DFT results

Calculations on Ti5Al2Sn (I4/mmm) with r2SCAN yield a V/N of 17.0 Å³ per atom.
Calculations on ZnMgTeS (R3m, #160) with HSE06 yield a computed band gap of 2.42 eV.
With r2SCAN, we obtain for Au3Mg2Y (P-3m1, #164) a total magnetic moment per atom of 0.00 μ_B/atom.
Calculations on MgHg2Se3 (Imm2) with HSE06 yield a total magnetic moment per atom of 0.00 μ_B/atom.